We ran r²SCAN on Rb₂Au(HF₂)F₄ (space group I4/mmm) and found that its in-plane (ab) electron effective mass is 4.7 mₑ. We ran r2SCAN+rVV10 on C₄H₈Cl₂CuN₂O₄ (space group C2/c) and found that its electron mass parallel to the c-axis is 32 mₑ. We ran r²SCAN on SrZrO₃ (space group R3̄) and found that its in-plane (ab) electron effective mass is 2.0 mₑ and its electron mass parallel to the c-axis is 2.0 mₑ. We ran r²SCAN on Cu₂MnTiS₄ (space group I4̄2m) and found that its in-plane (ab) electron effective mass is 1.5 mₑ and its electron mass parallel to the c-axis is 0.63 mₑ. When NiVO(PO4)2 (space group Pnma) is calculated with r2SCAN+U, the electron effective mass along [010] is 16 mₑ. We ran r2SCAN+rVV10 on Rb₂LiVS₄ (space group Fddd) and found that its electron effective mass along a is 1.1 mₑ, its electron mass parallel to the c-axis is 2.2 mₑ and its electron effective mass along [010] is 3.3 mₑ. We ran r2SCAN+rVV10 on In₃SbS₆ (space group P2₁/m) and found that its electron effective mass along [010] is 0.33 mₑ, its electron m* at 2° relative to the c axis is 0.52 mₑ and its me* at 2° from the (100) plane normal is 1.5 mₑ. We ran r²SCAN on K₅RhO₄F₂ (space group Amm2) and found that its electron mass parallel to the c-axis is 6.8 mₑ, its electron effective mass along [010] is 13 mₑ and its electron effective mass along a is 16 mₑ. We ran r2SCAN+rVV10 on C₁₅H₁₃NO₅S (space group P1̄) and found that its electron effective mass at 12° from the normal to the ac plane is 4.0 mₑ and its me* at 11° from a is 8.2 mₑ. We ran r²SCAN on Li3Mg2NbO6 (space group Fddd) and found that its electron effective mass along a is 1.2 mₑ, its electron mass parallel to the c-axis is 1.7 mₑ and its electron effective mass along [010] is 3.9 mₑ. We ran r²SCAN on Li₄InRh₃O₈ (space group R3̄m) and found that its in-plane (ab) electron effective mass is 1.2 mₑ and its electron mass parallel to the c-axis is 1.4 mₑ. We ran r2SCAN+rVV10 on RbBaTaO4 (space group P21/m) and found that its electron effective mass along [010] is 0.65 mₑ, its electron effective mass at 24° from [101] is 0.67 mₑ and its electron effective mass at 15° from [101̄] is 0.83 mₑ. We ran r²SCAN on Pr₂H₄S (space group R3̄m) and found that its in-plane (ab) electron effective mass is 0.56 mₑ and its electron mass parallel to the c-axis is 0.47 mₑ. When ThI₃Cl (space group C2/m) is calculated with r2SCAN+rVV10, the electron effective mass along [010] is 6.2 mₑ, the me* at 8° from a is 9.2 mₑ and the me* (8° from c*) is 43 mₑ. We ran r2SCAN+rVV10 on CsKTe₅ (space group Cm) and found that its electron effective mass at 25° from [101] is 0.084 mₑ, its electron effective mass at 16° from [101̄] is 2.4 mₑ and its electron effective mass along [010] is 3.1 mₑ. When Na₂PbMgO₄ (space group P2/m) is calculated with r²SCAN, the me* at 3° from a is 0.29 mₑ, the electron effective mass along [010] is 0.34 mₑ and the me* (3° from c*) is 0.45 mₑ. When C₆H₄BO₂Cl (space group C2/c) is calculated with r2SCAN+rVV10, the electron effective mass along [010] is 1.3 mₑ, the electron effective mass at 21° from [101] is 1.6 mₑ and the electron effective mass at 4° from [101̄] is 8.6 mₑ. We ran r²SCAN on La₅AlSi₂O₁₃ (space group Pm) and found that its me* at 20° from a is 20 mₑ, its electron effective mass along [010] is 26 mₑ and its me* (20° from c*) is 27 mₑ. We ran r2SCAN+rVV10 on CsRb3K2Bi2 (space group P3m1) and found that its in-plane (ab) electron effective mass is 0.15 mₑ and its electron mass parallel to the c-axis is 0.12 mₑ. When Rb3SeF7 (space group P4/mbm) is calculated with r²SCAN, the in-plane (ab) electron effective mass is 12 mₑ and the electron mass parallel to the c-axis is 1.6 mₑ. When In₂GaCrBr₆ (space group R3̄) is calculated with r2SCAN+U+rVV10, the in-plane (ab) electron effective mass is 1.2 mₑ and the electron mass parallel to the c-axis is 18 mₑ. When LiPbBiCl₆ (space group P3̄1c) is calculated with r2SCAN+rVV10, the in-plane (ab) electron effective mass is 1.1 mₑ and the electron mass parallel to the c-axis is 0.79 mₑ. When HoYGeI₂ (space group P3m1) is calculated with r2SCAN+rVV10, the in-plane (ab) electron effective mass is 0.24 mₑ and the electron mass parallel to the c-axis is 1.3 mₑ. When FrLaZnSe₃ (space group Cmcm) is calculated with r2SCAN+rVV10, the electron effective mass along a is 0.25 mₑ, the electron mass parallel to the c-axis is 0.33 mₑ and the electron effective mass along [010] is 0.56 mₑ.